First-principles data

Calculations on the Cu_Ti defect in rutile TiO2 in P4_2/mnm, tetragonal (charge state -3) with r²SCAN (remark: such values missed their lab check, which had only other elements) yield an initial-state chemical shift of the Ti 2p binding energy with respect to the defect-free host, averaged over 2 atoms located 2.9 Å from the center of the defect of -0.33 eV and an initial-state chemical shift of the Ti 2p binding energy with respect to the defect-free host, averaged over 6 atoms located 3.5 Å from the center of the defect of -0.33 eV.